Task: estimate the LDA result for Zr2SnPtSe4Te4 in No. 8 (remark: doubtful: it includes the strain energy of another functional's geometry).
Answer: enthalpy of mixing ΔH_mix from the Pm end members ZrPtSe2Te2 and ZrSnSe2Te2 17.18 meV/atom